Within r2SCAN+U, Fe5Mn3Ca2Sr6O24 (P2) is found to have a density of electronic states at εF of 0.11 per eV per atom. Cd2Dy (P6/mmm) was studied in r2SCAN meta-GGA, where its density of electronic states at εF equals 0.65 per eV per atom. Within r2SCAN meta-GGA, Au2Ca (Imma) is found to have a density of electronic states at εF of 0.30 per eV per atom. Within r2SCAN meta-GGA, Co4MgGe6 (I-42m) is found to have a density of electronic states at εF of 0.26 per eV per atom.